Compound, Symmetry, System, Theory, Remark, Result
non-crystalline Ta2O5 carrying 4.7 OH per nm² of surface, -, "Si atom (in C5H16NSi, which has no bond to the surface; bonded to 3 C and N) of reacted SiMe3(NMe2) (turned into C5H16NSi (with H from the slab, with no bond to the surface)), coverage 0.79 per nm²", r2SCAN on r2SCAN+rVV10 geometries, "one small patch, and a learned potential made the glass; the surface is metastable, as it has a lower form; other products may be lower", "Bader effective charge of silicon in the ground state 2.83 e; atoms-in-molecules (AIM) charge on Si with the core vacancy present and its charge counted 1.99 e; screening electrons gained by the adsorbate with the core hole (Bader count, which overstates charge transfer) 0.07"
cubic RuTi intermetallic, Pm-3m, Si-on-Ru substitution (Si(Ru)), DFT (r2SCAN), -, Bader charge on Si -1.12 e; atomic magnetic moment of silicon 0 μB; V_rel 0.0 Å3; nearest Si–Ti separation 2.69 angstrom; nearest Si–Ru separation 3.02 angstrom